DFT results

Within r²SCAN ΔSCF on r²SCAN+rVV10 geometries, a surface Si atom (bonded to 3 Si, and to C of the adsorbate; 0.2 Å below the adsorbate-free surface's top heavy atom) beside reacted AlMe3 (split into C2H6Al (on Si) and CH3 (on Si)) on bare Si(100), with buckled dimers (p(2×2)) (coverage 0.85 per nm²) (remark: its lab check passed, but had no case like this; other products may be lower) is found to have a core-level Si 2p3/2 binding energy (from the vacuum level of the adsorbate-free surface, calibrated to one measured line) of 104.47 eV, a core-level Si 2p3/2 binding-energy shift (relative to the substrate's own line) of 0.23 eV, an initial-state part of the Si 2p3/2 shift (relative to the substrate's own line) of 0.02 eV and a final-state (screening) part of the Si 2p3/2 shift (relative to the substrate's own line) of 0.21 eV.
A surface Si atom (bonded to F and 2 N, and to O of the adsorbate; 0.7 Å below the adsorbate-free surface's top heavy atom) beside reacted H2O (split into OH (on Si) and H (on N)) on amorphous Si3N4 with 4.3 F and 4.3 NH per nm² (adsorption density 0.86 nm⁻²) was studied in r²SCAN ΔSCF on r²SCAN+rVV10 geometries (remark: its lab check passed, but had no case like this; one small patch, and a learned potential made the glass; the surface is metastable, as it has a lower form; other products may be lower), where its core-level Si 2p3/2 binding energy (from the vacuum level of the adsorbate-free surface, calibrated to one measured line) equals 108.26 eV, its core-level Si 2p3/2 binding-energy shift (relative to the substrate's own line) equals 1.24 eV, its initial-state part of the Si 2p3/2 shift (relative to the substrate's own line) equals 0.56 eV and its final-state (screening) part of the Si 2p3/2 shift (relative to the substrate's own line) equals 0.68 eV.
A surface Si atom (bonded to 3 Co and 3 Si, and to Cl of the adsorbate; 0.1 Å below the adsorbate-free surface's top heavy atom) beside reacted SiMeCl3 (split into CH3Cl2Si (on Co and Si) and Cl (on Co and Si)) on CoSi2(111) (bare, Si-Co-Si termination) (adsorption density 0.91 nm⁻²) was studied in RPBE ΔSCF on r²SCAN+rVV10 geometries (remark: its lab check passed, but had no case like this; other products may be lower), where its core-level Si 2p3/2 binding energy (from the Fermi level, calibrated to one measured line) equals 99.63 eV and its core-level Si 2p3/2 binding-energy shift (relative to the substrate's own line) equals 0.14 eV.
A Si atom (bonded to 2 H and 2 N, and to O of the surface) of intact adsorbed SiH2(NHtBu)2 on HfO2(-111) (monoclinic, hydroxylated, 2.3 terminal OH nm⁻² + 2.3 bridging OH nm⁻²) (adsorption density 0.76 nm⁻²) was studied in PBEsol ΔSCF on r²SCAN+rVV10 geometries (remark: its lab check passed, but had no case like this), where its core-level Si 2p3/2 binding energy (from the vacuum level of the adsorbate-free surface, calibrated to one measured line) equals 105.74 eV.
Within PBEsol ΔSCF on r²SCAN+rVV10 geometries, a surface Si atom (bonded to 4 Ni and Si, and to N of the adsorbate; level with the adsorbate-free surface's top heavy atom) beside intact adsorbed HNEtMe on clean NiSi(010) surface (indexed in Pnma with b as the shortest axis) (adsorption density 0.89 nm⁻²) (remark: its lab check passed, but had no case like this; the thin slab distorts; the surface is metastable, as it has a lower form) is found to have a core-level Si 2p3/2 binding energy (from the Fermi level, calibrated to one measured line) of 99.97 eV and a core-level Si 2p3/2 binding-energy shift (relative to the substrate's own line) of 0.21 eV.
Within HSE06 ΔSCF on r²SCAN+rVV10 geometries, a surface Si atom (bonded to 3 O, and to O of the adsorbate; 2.1 Å below the adsorbate-free surface's top heavy atom) beside reacted CO2 (turned into C2H3O2 (with CH3 from the slab, on Si)) on amorphous SiO2 surface with Si-CH3 species at an areal density of 4.1 nm⁻² (adsorption density 0.69 nm⁻²) (remark: its lab check passed, but had no case like this; one small patch, and a learned potential made the glass; other products may be lower) is found to have a core-level Si 2p3/2 binding energy (from the vacuum level of the adsorbate-free surface, calibrated to one measured line) of 107.94 eV and a core-level Si 2p3/2 binding-energy shift (relative to the substrate's own line) of -0.16 eV.
A Si atom (bonded to 2 N and 2 C) of gaseous bis(dimethylamino)dimethylsilane (SiMe2(NMe2)2) (free molecule) was studied in PBEsol ΔSCF on r²SCAN+rVV10 geometries, where its core-level Si 2p3/2 binding energy (from the vacuum level, calibrated to one measured line) equals 105.91 eV and its core-level Si 2p3/2 binding-energy shift (relative to Si bonded to 4 H in gaseous SiH4) equals -1.19 eV.